Simulation summary

According to RPBE//rev-vdW-DF2, CCHCH2CCCHC adsorbed on Ir(111) (remark: the same calculation in rev-vdW-DF2 missed its lab check) has a formation energy with CH4(g) and H2(g) as reference states of 9.40 eV.